DFT results

LAK on r2SCAN geometries predicts that a Zn atom (bonded to 4 O; 3.69 Å from the defect) at an O vacancy (charge +2; the missing O was bonded to 2 In, 1 Ga and 1 Zn; nearest metals In at 2.4 Å, In at 2.5 Å, Zn at 2.5 Å, Ga at 2.9 Å and Ga at 3.4 Å) in melt-quenched amorphous InGaZnO4 (quench rate 3 K/ps) (remark: such values missed their lab check; a learned potential made the glass; the sign means little, as η is near 1) has a ⁶⁷Zn NQCC (C_Q) of 34.5 MHz.